DFT results

Compound	Case	Functional	Remark	Result
Al,Ta co-doped antipolar orthorhombic Pbca ZrO2 with 12.5% Al and 12.5% Ta on the cation sites	cell and ions relaxed to zero stress, single Zr24Al4Ta4O64 SQS cell	r2SCAN+rVV10	-	V/N_cation 32.42 Å3
amorphous phase of In-Ga-Zn-O with 1:3:2 cation stoichiometry	Ga atom (bonded to 4 O; 3.37 Å from the defect) at an O vacancy holding one H (charge -1; as H on metal; the missing O was bonded to 1 In, 1 Ga and 2 Zn; nearest metals Ga at 1.5 Å, Zn at 1.9 Å, Zn at 2.6 Å, In at 2.7 Å and Ga at 3.6 Å)	HSE06 on r2SCAN geometries	such values missed their lab check; a learned potential made the glass; it may ionize in a larger cell; metals trap two of the electrons, and in HSE06 such forms are almost never as stable as charge +1	⁷¹Ga QCC (C_Q) 20.1 MHz
non-crystalline InGaZnO4 formed by cooling at 3 kelvin per picosecond	In atom (bonded to 5 O; to 6 O without the defect; 2.72 Å from the defect) at interstitial H (charge -1; as a hydroxyl; nearest metals Zn at 2.3 Å, Zn at 2.6 Å, Zn at 2.6 Å, In at 2.7 Å and Zn at 2.9 Å)	HSE06 on r2SCAN geometries	such values missed their lab check, which had only other elements; a learned potential made the glass; metals trap two of the electrons, and in HSE06 such forms are almost never as stable as charge +1; includes a lasting rearrangement of the glass; the sign means little, as η is near 1	quadrupole coupling constant C_Q of ¹¹⁵In 159 MHz
gaseous Ni(NH3)⁻	doublet, in loosely held pieces, anion of: amminenickel	ωB97X-D3(BJ)	-	Ni Hirshfeld charge -0.86 e; spin population (Hirshfeld) of the nickel atom 1.01
w-Al0.67Sc0.33N(0001) capacitor (Al(111) electrodes, shorted, V = 0)	8 cation planes thick, ordered alloy with zigzag chains of the rarer cation, fcc Al strained to fit the film, abrupt single-domain model, with 1/3 N removed and 1/3 O added for each outermost cation at its top interface, polarized away from the top interface, planes counted from the interface that the polarization points away from	r2SCAN+rVV10	not checked against measurements	out-of-plane polar cation–anion displacement in cation layer 8 0.55 angstrom
TiSi2(001) (Strukturbericht C54, clean surface)	surface Ti atom (bonded to 8 Si, and to C of the adsorbate; level with the adsorbate-free surface's top heavy atom) beside intact adsorbed pyridine, adsorption density 0.64 nm⁻²	RPBE ΔSCF on r2SCAN+rVV10 geometries	its lab check passed, but had no case like this; the thin slab distorts; the surface is metastable, as it has a lower form; its calibration, in a metal, may not carry over	Ti 2p3/2 XPS peak position on a Fermi-referenced binding-energy scale calibrated with one measured line 453.86 eV
non-crystalline SiO2 with 4.1 surface OH per nm²	reaction O-H* + SiMe3Cl → O-SiMe3* + HCl (first ligand exchange), 1.45 nm² surface cell	ωB97M-V//r2SCAN+rVV10	r2SCAN+rVV10 missed its lab check on barriers; one patch of a glass that a learned potential made; the reference surface relaxed to a lower form	ΔE‡ (from the adsorbed state) 1.30 eV; ETS relative to separated reactants 0.46 eV; barrier for the back reaction of the adsorbed products 1.02 eV; ΔE‡_overall, largest rise from any state to a subsequent one, desorption step included 1.30 eV
the gas-phase dissociation Ru(allyl)(CO)3⁻ → Ru(CO)3⁻ + allyl	-	ωB97M-V//ωB97X-D3(BJ)	not checked against measurements; far from the other functionals	D(0 K) 3.01 eV
the aqueous equilibrium [GeF4(OH)(H2O)]⁻ ⇌ [GeF4(OH)2]²⁻ + H⁺	-	ωB97M-V/SMD//B3LYP-D4 with 12 explicit outer waters plus a DLPNO-CCSD(T) correction found without them	the same calculation in ωB97M-V/SMD missed its lab check; the method's mean absolute error on like measurements is 1.9 log units	acid dissociation exponent at 25 °C 6.6
the reaction SiH4* → SiH3* + H* on Mo(110) precovered with 1.7 (CH3)3CN per nm²	1.75 nm² cell	rev-vdW-DF2	this method missed its lab check on clean surfaces' barriers; an adsorbed state may be short-lived; no saddle was found on the path	peak energy of the proposed pathway relative to the adsorbed products at infinite separation 0.38 eV
m-ZrO2	H_i, N↑ − N↓ equivalent to 1 μB at q = 0 and 0 μB at q = -1, higher-lying local minimum at q = 0	DFT-HSE06	one charge is never the lowest (negative U); the host also self-traps holes; such values missed their lab check	PL FWHM (0 K, hole capture, initial charge -1) 0.58 eV
2-atom Rh nanocluster on the clean (10-10) face of wurtzite-type ZnO	most favorable adsorption geometry found, cluster unreacted with the surface	DFT-PBEsol	the same calculation in r2SCAN+rVV10 missed its lab check; rests on an intact structure that is metastable against reacting with the surface	energy released per atom when isolated adatoms aggregate into the cluster (positive if exothermic) 0.89 eV; energy required to detach a single atom from the cluster onto the bare surface as an isolated adatom 1.78 eV; energy per atom above the bulk-metal reference 3.03 eV; average binding energy per atom of the supported cluster, free-atom reference (positive = bound) 3.65 eV